Computed values

vdW-DF2 gives Al4Se4BrClI2 (P1) (remark: doubtful) a hole conductivity effective mass (directional harmonic mean) of 0.760 m₀.

r2SCAN predicts that orthorhombic B5N3PAs (No. 44) (remark: doubtful) has a hole conductivity effective mass (directional harmonic mean) of 0.283 m₀.

LDA predicts that hexagonal SbCl5 (No. 194) has a hole conductivity effective mass (directional harmonic mean) of 3.021 m₀.

TASK predicts that orthorhombic C6H2F2N2O (No. 19) (remark: doubtful) has a hole conductivity effective mass (directional harmonic mean) of 8.426 m₀.

TASK predicts that trigonal HgZn3Se3Te (No. 156) has a hole conductivity effective mass (directional harmonic mean) of 0.295 m₀.

LDA predicts that monoclinic C16H8Br2P2O2 (No. 14) (remark: doubtful: the cells may differ in a second way, such as a distortion that only some of them made, so their differences needn't come from the stated change) has a hole conductivity effective mass (directional harmonic mean) of 0.680 m₀.

EV93 gives monoclinic BaCdTiSe4 (No. 11) (+2% biaxial (100) strain at constant perpendicular cell length) a hole conductivity effective mass (directional harmonic mean) of 1.278 m₀.

r2SCAN+rVV10 gives monoclinic C10H8BrAs3O2 (No. 11) a hole conductivity effective mass (directional harmonic mean) of 1.365 m₀.